Q: What does ωB97M-V/SMD//B3LYP-D4 give for the intermediate in the aqueous cleavage of the Si-Si bond of Si(SiH3)(OH)2-SiH3 (a cluster model of silicon) by HF with H3O⁺ (3 further explicit waters, etchant at 1 mol/L, its parts already together, associative path; at this point: adduct)?
A: The Wiberg bond index (WBI) for the Si-Si bond to the departing group is 0.78, the central Si atomic charge (IAO) is 1.23 e, the IAO-derived partial atomic charge on the Si being displaced is 0.14 e and the new-bond Si–F Wiberg index is 0.41.

Q: What does ωB97M-V/SMD//B3LYP-D4 give for the first intermediate in the aqueous cleavage of the Si-Si bond of Si(GeH3)2(OH)-SiH3 (a cluster model of SiGe) by F⁻ (3 further explicit waters, etchant at 1 mol/L, associative path; at this point: adduct)?
A: The Wiberg bond index (WBI) for the Si-Si bond to the departing group is 0.93, the central Si atomic charge (IAO) is 0.86 e, the IAO-derived partial atomic charge on the Si being displaced is 0.33 e and the new-bond Si–F Wiberg index is 0.38.

Task: estimate the ωB97M-V/SMD//B3LYP-D4 result for the first intermediate in the aqueous cleavage of the Si-Si bond of Si(SiH3)(SnH3)(OH)-SiH3 (a cluster model of SiGeSn) by OH⁻ (3 further explicit waters, etchant at 1 mol/L, associative path; at this point: adduct).
Answer: Wiberg bond index (WBI) for the Si-Si bond to the departing group 0.94, central Si atomic charge (IAO) 0.58 e and IAO-derived partial atomic charge on the Si being displaced 0.35 e

Task: estimate the ωB97M-V/SMD//B3LYP-D4 result for the third transition state in the aqueous oxidation of the Si-Si bond of Si(SiH3)3-SiH3 (a cluster model of silicon) by HO2⁻ (3 further explicit waters, etchant at 1 mol/L, multistep oxidation; at this point: Si-O forms, O-O breaks and H transfer).
Answer: Wiberg bond index (WBI) for the Si-Si bond to the departing group 0.16, central Si atomic charge (IAO) -0.44 e, IAO-derived partial atomic charge on the Si being displaced 0.94 e and Wiberg bond index of the forming Si–O bond 0.04